Computed values

transition-state theory on optB88-vdW//r2SCAN+rVV10 predicts that the reaction O-H* + CoCp(CO)2 → O-Co(CO)2* + CpH (CoCp(CO)2 = dicarbonyl(cyclopentadienyl)cobalt) at a full inhibitor layer of bis(dimethylamino)dimethylsilane (bound by SiMe2(NMe2)2 + H* → SiC4H12N* + C2H7N; 2.1 per nm²), less one molecule per cell, on amorphous SiO2 with 4.1 OH per nm² (1.45 nm² cell, gas at 10 Pa) (remark: not checked against measurements; one patch of a glass that a learned potential made; the reference layer relaxed to a lower form; the slab has a lower form; with estimated vibrations) has a log10 of the rate constant of the reaction from the adsorbed state in s⁻¹ (250 °C) of -5.7.
rev-vdW-DF2//r2SCAN+rVV10 predicts that dicobalt hexacarbonyl tert-butylacetylene adsorbed on bare Cu(111) (1.48 nm² cell) (remark: this method missed its lab check on desorption; a lower, reacted state exists; the adsorbed molecule has a nearly broken bond) has a molecular adsorption energy (negative if bound) of -0.77 eV.
r2SCAN+rVV10 predicts that tris(acetylacetonato)ruthenium adsorbed on bare (110) face of tungsten (A = 1.48 nm² per cell) (remark: crowded by its periodic images; the adsorbed molecule has a nearly broken bond) has a molecular adsorption energy (negative if bound) of -7.93 eV.
transition-state theory on rev-vdW-DF2//r2SCAN+rVV10 predicts that tris(methylcyclopentadienyl)yttrium adsorbed on a full inhibitor layer of butanethiol (bound by BuSH + OH* → C4H9S* + H2O; 3.3 per nm²) on OH-terminated amorphous HfO2 (6.7 OH nm⁻²) (surface cell area 1.19 nm², p = 10 Pa) (remark: not checked against measurements; crowded by its periodic images; one patch of a glass that a learned potential made; with estimated vibrations) has a log10 of the equilibrium fractional coverage by the intact molecule, ignoring reactions (250 °C) of -7.2.
r2SCAN+rVV10 gives bis(ethylcyclopentadienyl)ruthenium adsorbed on a full inhibitor layer of aniline (bound by aniline → C6H6N* + ½ H2; 4.0 per nm²), less one molecule per cell, on (0001)-oriented Ru with a (2×2) superstructure of hcp-bound O (one O per four surface Ru atoms) (A = 1.76 nm² per cell) a shortest distance from the molecule's H to the surface's Ru of 2.82 Å, a height of the precursor's Ru above the undisturbed layer's top heavy atom of -0.8 Å and a net Bader charge of the adsorbed molecule of -0.03 e.
r2SCAN+rVV10 predicts that the reaction Ru(CO)3(tmm·H)* + H2 → RuH(CO)3* + tmm·H2 on TiN(111), with a full layer of O in the places of the next N, and H on one O in three, carrying the product of O-H* + Ru(tmm)(CO)3 → O-Ru(CO)3(tmm·H)* (0.93 nm² cell) (remark: the precursor's own reaction is doubtful; the reference surface relaxed to a lower form) has a H-C distance at the transition state (a bond that the reaction forms) of 1.56 Å, a Ru-H distance at the transition state (a bond that the reaction forms) of 1.62 Å, a H-H distance at the transition state (a bond that the reaction breaks) of 2.41 Å, a Ru-C distance at the transition state (a bond that the reaction breaks) of 2.32 Å, a lower bound on the transition state's imaginary frequency of 786 cm-1 and a zero-point correction to the transition-state energy (relative to the separated reactants) of 0.04 eV.
optB88-vdW//r2SCAN+rVV10 predicts that the reaction MoF6 → MoF5* + F* at a full inhibitor layer of (dimethylamino)trimethylsilane (bound by SiMe3(NMe2) + H* → SiC3H9* + C2H7N; 2.7 per nm²) on OH-terminated amorphous Al2O3 (7.2 OH nm⁻²) (A = 1.11 nm² per cell) (remark: not checked against measurements; one patch of a glass that a learned potential made; the slab has a lower form) has a shift of the transition-state energy by the inhibitor (inhibited less uninhibited surface, each at its best site) of 2.49 eV.